DFT results

crystal, system, functional, remark, result
SiO2 with an amorphous structure, "one CO molecule, diffusion bottleneck of a single cell, in an Si7O7 ring, centered 2.09 Å from the closest atom of the guest-free glass, closest contact d(C–O) = 2.57 Å", rev-vdW-DF2 on r²SCAN+rVV10 geometries, not checked against measurements; a learned potential made the glass, "overall permeation barrier along the optimal minimum-energy path (MEP) through the glass, referenced to the isolated gas species 0.83 eV; energy barrier for diffusion along the easiest path through the glass (highest point minus lowest-energy site) 1.08 eV"
low-density a-InGaZnO4 (ρ = 4.75 g/cm³), "O atom (bonded to 2 In and 2 Zn at 1.98 to 2.20 Å), defect-free quenched configuration #2", r²SCAN, such values missed their lab check; a learned potential made the glass, ¹⁷O NMR quadrupolar coupling parameter C_Q -2.47 MHz; asymmetry parameter of the nuclear quadrupole interaction 0.45